DFT results

Calculations on zinc-blende GeSi (space group F-43m) with HSE06 yield an average volume per atom of 21 Å³/atom.
With r2SCAN, we obtain for HfY₂O₅ (space group C2/m) an average volume per atom of 14 Å³/atom.
With r2SCAN+rVV10, we obtain for AgSbTe₃ (space group C2) an average volume per atom of 30 Å³/atom.
With r2SCAN, we obtain for MnScC₂ (space group P6₃/mmc) an average volume per atom of 11 Å³/atom.
With r2SCAN, we obtain for MgGa2O2 (space group P-3m1) an average volume per atom of 14 Å³/atom.
Calculations on AuCa₄LiSi₂ (space group I4/mcm) with r2SCAN yield an average volume per atom of 24 Å³/atom.
With r2SCAN, we obtain for Sn₃In₂RuNb (space group Fmmm) an average volume per atom of 22 Å³/atom.
With r2SCAN, we obtain for ZnCdMgO₃ (space group Cmc2₁) an average volume per atom of 12 Å³/atom.
With r2SCAN, we obtain for AlLa₂O₄ (space group I4/mmm) an average volume per atom of 13 Å³/atom.
With r2SCAN+rVV10, we obtain for Pd₂O₅S (space group P1̄) an average volume per atom of 12 Å³/atom.
Calculations on Ba₃CS (space group R3m) with r2SCAN yield an average volume per atom of 40 Å³/atom.
With r2SCAN, we obtain for Al₃Fe₆Mn (space group P2₁/m) an average volume per atom of 13 Å³/atom.